According to HSE06 ΔSCF on r²SCAN+rVV10 geometries, a surface Al atom (bonded to 3 O, and to N of the adsorbate; 0.3 Å above the adsorbate-free surface's top heavy atom) beside reacted SiH3(NEt2) (split into C4H12NSi (on Al and O) and H (on Al)) on bare α-Al2O3(0001) (coverage 0.73 per nm²) (remark: its lab check passed, but had no case like this; other products may be lower) has an Al 2p3/2 binding energy shift relative to the substrate peak of -0.50 eV.